Computed values

We ran PBE on BaCaTiSnO₆ [I4̄, no. 82] (remark: doubtful) and found that its hole effective mass mh* harmonically averaged over directions is 1.539 m_0.